Calculated properties

Sc4PtTe (#62), element: Sc by r2SCAN, initial state alone → mean initial-state estimate of the Sc 2p3/2 binding energy 398.65 eV, range of the initial-state estimates of Sc 2p3/2 over the sites 0.64 eV